Calculated properties

H_i in a-InGaZnO4, +1 charge, hydroxyl H on an O linked to Zn at 2.00, 2.07 Å and In at 2.16 Å, next O at 1.64 Å from H | r2SCAN (remark: a learned potential made the glass; this method's wavenumbers just missed their lab check) | harmonic O-H stretching frequency 3092 cm^-1 | bond length d(O-H) 0.994 angstrom | Bader charge of H 0.60 e